Simulation summary

compound; space group; system; method; remark; spin-up minus spin-down electron count in the atom's Voronoi cell [electrons]
diamond cubic Si; #227; monovacancy, charge -1, spin 1/2, about C2v symmetry, nucleus: Si with 4 Si at 2.36 to 2.38 Å, 4.05 Å from the atom with the most spin, mean of 2 alike; DD-PBE0 on HSE06 geometries; "not the lowest state that a search found; the ground state is unsure"; 0.031